| Compound | Space group | System | Functional | Excess relaxation volume of the pair over the two separated defects combined [Å3] | max. displacement of a matrix atom [Å] | Bader charge on Zn [e] | Closest Zn-Cu contact [Å] | off-center displacement of Zn [Å] | Bader charge on F [e] |
|---|---|---|---|---|---|---|---|---|---|
| Cu | Fm-3m, no. 225 | substitutional Zn-F pair (both on Cu sites), 108-site supercell, 3.94 Å apart on lattice sites 3.57 Å apart, no shared host neighbours | r2SCAN meta-GGA | 0.1 | 0.06 | 0.26 | 2.53 | 0.01 | -0.75 |